Computed values

r2SCAN meta-GGA run on RhZn2In (space group I4/mmm) finished: nearest neighbours (Rh–In) = 2.71 Å, nearest neighbours (Zn–Zn) = 2.71 Å
r2SCAN+rVV10 run on C16H18CuN4O12 (space group P-1) finished: nearest neighbours (H–O) = 0.98 Å, nearest neighbours (N–H) = 1.02 Å, nearest neighbours (H–C) = 1.08 Å, nearest neighbours (C–O) = 1.24 Å, nearest neighbours (C–C) = 1.38 Å, nearest neighbours (Cu–O) = 1.94 Å